With HSE, we obtain for Cl_O in rhombohedral barium titanate (chemical potentials referenced to the elemental phases) (remark: not checked against measurements) an E_form at the VBM (q = +1) of -0.10 eV.

With RPBE on r2SCAN geometries, we obtain for lithium diffusing by the vacancy mechanism in intermetallic RuTi (Pm-3m) (occupying the Ru lattice site, associated with a missing Ru atom) (remark: not checked against measurements) an impurity–vacancy binding energy (positive if attractive) of 0.02 eV.

Calculations on the reaction Sn-O + HBr → Sn-Br + H-O of one molecule with one Sn-O bond in amorphous SnO2 network (representative scissile bond of 2.05 Å, attacked Sn center 6-fold coordinated by O, departing O 3-fold by Sn, angled 102° and 130° from that bond) with r2SCAN+rVV10 (remark: barely checked against measurements; a learned potential made the glass; other bonds change too; probably about 0.2 eV too low, to judge by coupled cluster on molecules; the search is unsure in glasses with a metal) yield an energy barrier relative to the most stable pre-reaction complex at the bond of 0.08 eV.

Calculations on the breaking of the Si-O bond in a cluster model of SiO2, Si(OH)2F-OSi(OH)3, on reaction with H3PO4 in the aqueous phase (with 1 additional explicit H₂O, etchant 1 mol/L, alternative associative mechanism, not the lowest-barrier path found) with r2SCAN-D4/SMD//B3LYP-D4 (remark: this method missed its lab check) yield a Gibbs free energy barrier at 25 °C (largest rise from the reactants or any preceding minimum) of 51.1 kJ/mol.

Calculations on an N atom (in C2H6N; bonded to 2 C, and to Ge of the surface) of the adsorbed product of the step Ti(NMe2)4 → Ti(NMe2)3* + NMe2* on bare Ge(100), with buckled dimers (p(2×2)) (coverage 0.78 per nm²) with PBEsol ΔSCF on r2SCAN+rVV10 geometries (remark: not checked against measurements; the product may have lower forms) yield a N 1s photoemission binding-energy shift ΔEb from the N site bonded to 2 C and Ti in an isolated TDMAT molecule of -0.30 eV.

Calculations on an extra Sn atom in amorphous silicon oxycarbide with 9% C and no H (Fermi level at mid-gap) with PBEsol on r2SCAN geometries (remark: not checked against measurements; the glass is a bond-switching model; no lower charge was tried) yield a most stable charge state of 0.00 e.

Calculations on a Ga atom (bonded to 4 O; 3.82 Å from the defect) at an O vacancy (charge +2; the missing O was bonded to 2 In and 1 Ga; nearest metals Ga at 2.4 Å, In at 2.4 Å, In at 2.4 Å, Zn at 3.0 Å and In at 3.6 Å) in amorphous indium gallium zinc oxide with an atomic ratio of In:Ga:Zn = 1:2:1 with r²SCAN (remark: such values missed their lab check; a learned potential made the glass) yield a ⁷¹Ga QCC (C_Q) of 11.9 MHz and an EFG tensor asymmetry of 0.56.

With r2SCAN ΔSCF, we obtain for an O atom (neighbours Ga at 1.85 Å (which has 5 O), Ga at 1.90 Å (5 O), Ga at 1.94 Å (4 O); 2.62 Å from the defect) at interstitial H (charge -1; as H on metal; nearest metals Ga at 1.7 Å, Ga at 1.8 Å, Ga at 2.6 Å, Ga at 2.9 Å and Ga at 3.2 Å) in amorphous form of Ga2O3 (remark: not checked against measurements; a learned potential made the glass; usually not the lowest form at this charge; without the cell's charged background, about 0.2 eV higher per unit of positive charge) a XPS chemical shift ΔEb of the O 1s level relative to its mean in the defect-free film of -0.69 eV.

Calculations on the band of the C-H stretch of CH bonded to two C and two Ta (4 modes per cell) at the reacting site after the step RuCp2 → Ru(C5H5)* + C5H5* on pristine Ta(110) slab (1.2 nm² supercell) with r2SCAN+rVV10 (remark: such values missed their lab check in r2SCAN+rVV10; the product may have lower forms) yield an intensity-weighted band centre (harmonic) of 3061 cm⁻¹, a ν_anh (Morse estimate) of 2925 cm⁻¹ and a harmonic band position after H → D exchange of 2253 cm⁻¹.

Calculations on single Nb atom on freestanding monolayer 1H-WSe2 with one W and three adjacent Se atoms removed from the upper face with rev-vdW-DF2 on r2SCAN+rVV10 geometries (remark: the same calculation in r2SCAN+rVV10 missed its lab check) yield an E_sheet + E_free atom − E_sheet+atom at the most stable site of 8.79 eV and a most favourable site energy, adatom on the perfect sheet taken as zero of -6.81 eV.

Calculations on the band of the O-H stretch of hydrogen-bonded OH bonded to two Al and Ru (one mode per cell) at the reacting site after the step Ru(dmbd)(CO)3 → Ru(dmbd)(CO)2* + CO (dmbd = 2,3-dimethylbutadiene) on hydroxylated α-Al2O3(0001) (15.3 bridging OH/nm²) (1.4 nm² supercell) with GGA-PBEsol (remark: the product may have lower forms) yield an average length of the stretching bonds of 0.999 Å.

With HSE06 on r2SCAN geometries, we obtain for an O atom (bonded to 1 In and 2 Ga at 1.84 to 2.40 Å) in amorphous oxide of In and Ga in the atomic ratio 1:5 (quenched structure 4, no defects) (remark: such values missed their lab check; a learned potential made the glass) a ¹⁷O NMR quadrupolar coupling parameter C_Q of 5.20 MHz.